Simulation summary

Os5Mo2Th3 in R-3m, rhombohedral was studied in r2SCAN, where its volume equals 19.2 Å³/atom.
FeP2TeO8 in P-1, triclinic was studied in r2SCAN+U, where its volume equals 14.1 Å³/atom.